tetragonal PdSiSe$_3$ (P4/mnc)
functional: r2SCAN+rVV10
D$_{calc}$: 5.13 g/cc
decomposition energy (negative if stable): 29 meV per atom
cohesion energy: 3.90 eV per atom

rhombohedral Ag$_2$HfCl$_6$ (R-3)
functional: HSE06+D3
enthalpy of formation: -1.4 eV per atom

cubic Bi$_2$Ni$_2$O$_7$ (Fd-3m)
functional: r²SCAN
magnetic moment per atom: 0.0 μB per atom

rhombohedral Zn$_2$Rh$_3$O$_8$ (R-3m)
functional: r2SCAN, with faces that a learned potential relaxed and DFT didn't
formation energy of a 5 nm nanoparticle from MLIP-relaxed slabs (no DFT relaxation): -0.963 eV per atom

hexagonal Be$_3$TaN$_3$ (P6$_3$/mmc)
functional: r²SCAN
D$_{calc}$: 7.51 g/cc
decomposition energy (negative if stable): 158 meV per atom
cohesion energy: 5.92 eV per atom
DOS at E$_F$: 0.12 per eV per atom

cubic ZrNi$_4$Sn (F-43m)
functional: r²SCAN
magnetic moment per atom: 0.1 μB per atom

rhombohedral Cd$_3$(OH)$_2$Cl$_4$ (R-3m)
functional: HSE06+D3
theoretical bandgap energy: 1.9 eV

Cu2CdSi3Se8 (C2)
functional: r²SCAN
theoretical bandgap energy: 1.1 eV

Ac3S4 (I-43d), (110) surface
functional: r²SCAN
surface formation energy: 0.7 J m⁻²

orthorhombic Cd$_2$SiS$_4$ (Pnma)
functional: HSE06
theoretical bandgap energy: 2.8 eV

La7O7(O2)4 (Cm), compare: mixture
functional: BEEF-vdW
formation energy calculated with the BEEF-vdW functional: -2.776 eV per atom
Bayesian error estimate for the energy of formation (BEEF-vdW): 0.263 eV per atom
uncertainty in the energy above the competing-phase mixture: 7 meV per atom
proportion of ensemble members predicting it to be more stable than the competing-phase mixture: 0.00 %

orthorhombic Mn$_2$FeAl (Imm2)
functional: r²SCAN
K$_0$: 105 GPa